First-principles data

formula & system & theory & remark & E$_{vac}$ − E$_{CBM}$ [eV] \\
\hline
BiSbSeTe$_{2}$ & 2D sheet, both in-plane lattice constants changed by +2% & r2SCAN+D3(BJ) & doubtful & 4.6 \\